{"formula": "AlCl₃ adsorbate on an unpassivated Si₀.₅Ge₀.₅(100) substrate, p(2×2) buckled-dimer reconstruction", "case": "coverage 0.82 per nm², intact", "xc": "r2SCAN+rVV10", "remark": "one random arrangement of the alloy", "shortest bond from adsorbate Al to surface Ge [Å]": 2.47, "shortest bond from adsorbate Cl to surface Si [Å]": 2.27, "largest change in Al-Cl bond length on adsorption [Å]": 0.297}